Simulation summary

According to r2SCAN+U, Cu3ZnV4O14 (space group P1) has a volume of 13.3 Å³ per atom.

At the r2SCAN meta-GGA level, Hf6Zr3O (space group Cmc21) shows a volume of 20.7 Å³ per atom.